Compound	Space group	Case	Functional	Remark	Result
non-crystalline InGaZnO4 formed by cooling at 3 kelvin per picosecond	-	Ga atom (bonded to 4 O at 1.79 to 1.91 Å), defect-free, melt-quenched sample 7	r2SCAN	such values missed their lab check; a learned potential made the glass	⁷¹Ga quadrupolar coupling constant C_Q -16.4 MHz; electric-field-gradient (EFG) asymmetry η 0.79
bare Ru(0001)	-	reaction [C4H9S]* + Ru(tmm)(CO)3 → [C4H9S]Ru(tmm)(CO)2* + CO (Ru(tmm)(CO)3 = tricarbonyl(trimethylenemethane)ruthenium) at a full inhibitor layer of butanethiol (bound by BuSH → C4H9S* + ½ H2; 5.7 per nm²), less one molecule per cell,, 1.57 nm² cell	r2SCAN+rVV10	not checked against measurements; from a constrained structure, not a true saddle; the true top may be higher	TS energy relative to separated reactants 1.06 eV; activation energy from the adsorbed state 1.58 eV
formation of IrH(Me-amd)Cl(CO)2 from Ir(Me-amd)(CO)2 and HCl by gas-phase oxidative addition	-	Me-amd: N,N'-dimethylacetamidinate	transition-state theory with Eckart tunneling on r2SCAN-D4//ωB97X-D3(BJ)	the same calculation in ωB97M-V missed its lab check on rates; may be far slower at low pressure	log₁₀ of the second-order rate constant (cm³ molecule⁻¹ s⁻¹) in the infinite-pressure limit at 100 °C -17.8; log₁₀ of the second-order rate constant (cm³ molecule⁻¹ s⁻¹) in the infinite-pressure limit at 200 °C -17.0; log₁₀ of the second-order rate constant (cm³ molecule⁻¹ s⁻¹) in the infinite-pressure limit at 300 °C -16.4; log₁₀ of the second-order rate constant (cm³ molecule⁻¹ s⁻¹) in the infinite-pressure limit at 400 °C -15.9
the gas-phase dissociative ionization e⁻ + AlCl2(SH) → AlCl2⁺ + SH + 2 e⁻	-	-	B2GP-PLYP-D3(BJ)//ωB97X-D3(BJ)	not checked against measurements	thermochemical reaction threshold ΔE(0 K) 11.74 eV
PdAl	P213	(100) surface, outer planes as cut: AlPd/AlPd/Al/Pd at depths of 0.0/1.5/2.4/2.5 Å	RPBE//rev-vdW-DF2	not checked against measurements	workfunction 4.4 eV
splitting of chemisorbed CH3CH(CH2)NC(CH3)NCH(CH3)CH3 into adsorbed CH3CH(CH3)NC(CH3)NC(CH2)CH3 and a hydrogen adatom on Al-terminated θ-CuAl2(001)	-	-	rev-vdW-DF2	this method missed its lab check	reaction barrier measured from the adsorbed reactant 0.98 eV
amorphous In-Ga-Zn oxide (In:Ga:Zn = 4:2:3)	-	O atom (neighbours Ga at 1.81 Å (which has 3 O), In at 2.05 Å (6 O), In at 2.11 Å (5 O); 2.64 Å from the defect) at an O vacancy (charge +1; the missing O was bonded to 1 In, 1 Ga and 1 Zn; nearest metals Ga at 1.7 Å, Zn at 1.9 Å, In at 2.1 Å, In at 3.2 Å and Ga at 3.3 Å)	LAK on r2SCAN geometries	not checked against measurements; a learned potential made the glass; this form is never the stable one in HSE06	one-third of the trace of the ¹⁷O hyperfine tensor -43.2 MHz; ¹⁷O HFC tensor principal value of least magnitude -29.0 MHz; intermediate-magnitude ¹⁷O A-tensor principal component -29.7 MHz; largest-magnitude principal value of the ¹⁷O hyperfine tensor -71.0 MHz
amorphous Al2O3 with 7.2 OH per nm²	-	reaction O-H* + SiMe2(nBu)(NMe2) → O-SiMe2(nBu)* + HNMe2 (SiMe2(nBu)(NMe2) = butyl(dimethylamino)dimethylsilane), 2.22 nm² cell, gas at 10 Pa	transition-state theory on ωB97M-V//r2SCAN+rVV10	not checked against measurements; one patch of a glass that a learned potential made; the slab has a lower form	Arrhenius activation energy for desorption of the gaseous product at 250 °C 0.31 eV; log10 of the rate coefficient for desorption of the gaseous product in s⁻¹ at 250 °C 12.5